Computed values

crystal	system	theory	remark	result
reaction SiFBrI⁺(g) → SiBrI⁺(g) + F(g)	-	ωB97M-V//ωB97X-D3(BJ)	not checked against measurements	ΔE_diss(0 K) 5.88 eV
pair of neutral Os and Pt atoms in vacuum	lowest-lying state found, central collision (b = 0), energy in the centre-of-mass frame	scalar-relativistic MP2	not checked against measurements; lacks spin-orbit coupling, which matters here; far from CCSD(T), as second order isn't enough	minimum approach distance at an energy of 3 eV 1.757 angstrom; minimum approach distance at an energy of 10 eV 1.624 angstrom
a-InGaZnO4	Ga atom (neighbours O at 1.81, 1.84 and 1.88 Å; H at 1.59 Å; nearest metal Ga at 2.81 Å; 1.59 Å from the defect) at interstitial H (charge -1; as H on metal; nearest metals Ga at 1.6 Å, Ga at 2.1 Å, Zn at 3.3 Å, In at 3.3 Å and Ga at 3.3 Å)	r²SCAN ΔSCF	not checked against measurements; a learned potential made the glass; usually not the lowest form at this charge; without the cell's charged background, about 0.2 eV higher per unit of positive charge	Ga 2p XPS binding energy shift vs. the mean over Ga atoms in the defect-free film -0.39 eV
amorphous HfO2 with 6.7 OH per nm²	reaction O-H* + HfI4 → O-HfI3* + HI at a full inhibitor layer of (dimethylamino)trimethylsilane (bound by SiMe3(NMe2) + H* → SiC3H9* + C2H7N; 2.5 per nm²), 1.19 nm² cell	r²SCAN+rVV10	not checked against measurements; one patch of a glass that a learned potential made	apparent activation energy relative to the separated reactants 0.51 eV; activation barrier from the adsorbed state 1.45 eV; change in transition-state energy on inhibition, inhibited minus uninhibited, most favourable site on each surface 2.65 eV; energy change of reaction from isolated reactants to adsorbed products -0.87 eV; overall reaction energy, separated reactants to separated products -0.54 eV
gas-phase reaction Al(CH3CH(CH2)CH3)2(MeCp) → AlH(CH3CH(CH2)CH3)(MeCp) + CH3C(CH2)CH3	-	r²SCAN-D4//PBE0-D3(BJ)	the same calculation in ωB97M-V missed its lab check	ΔH_298K of reaction 100.5 kJ/mol
silicon (100) surface in the 2×1 reconstruction with one chlorine atom bonded to each dimer atom	surface Cl atom (bonded to C of the adsorbate; 0.7 Å below the adsorbate-free surface's top heavy atom) beside reacted 3-hexyne (turned into C6H10Cl (with Cl from the slab, on Si)), surface coverage 0.85 nm⁻²	HSE06 ΔSCF on r²SCAN+rVV10 geometries	other products may be lower	Cl 2p3/2 XPS peak position on a binding-energy scale zeroed at the adsorbate-free surface's vacuum level and calibrated with one measured line 205.10 eV
amorphous ternary oxide containing gallium and zinc in a mole ratio of 1 to 1	Zn atom (neighbours O at 1.97, 1.98 and 2.06 Å; H at 1.65 Å; nearest metal Ga at 2.93 Å; 1.65 Å from the defect) at interstitial H (charge -1; as H on metal; nearest metals Zn at 1.7 Å, Zn at 1.9 Å, Ga at 2.4 Å, Ga at 3.2 Å and Zn at 3.3 Å)	DFT (r2SCAN)	not checked against measurements; a learned potential made the glass; usually not the lowest form at this charge; without the cell's charged background, about 0.2 eV higher per unit of positive charge; with the core hole its sign may differ	initial-state Zn 1s core-level binding energy shift relative to the Zn average in the defect-free film 0.46 eV; ΔE_B(Zn 1s, initial state) with respect to the same site in the defect-free cell 0.30 eV
gas-phase reaction Pt(iPr-amd)2 + H2O → Pt(OH)(iPr-amd) + HiPr-amd	iPr-amd: N,N'-diisopropylacetamidinato	transition-state theory on PBE0-D3(BJ)	not checked against measurements; the saddle lies below the separated products; the barrier from the reactants' complex may be much higher	decadic logarithm of the rate per molecule (s⁻¹) at T = 200 °C with 100 Pa of the co-reactant -6.0; decadic logarithm of the rate per molecule (s⁻¹) at T = 300 °C with 100 Pa of the co-reactant -4.6; decadic logarithm of the rate per molecule (s⁻¹) at T = 400 °C with 100 Pa of the co-reactant -3.7